Calculated properties

[r²SCAN] Ga₃Pd₂Ba₂ in C2/m: width of the hyperbolic frequency range = 0.00 eV, average interband ε₂ between 800 and 2500 nm = 30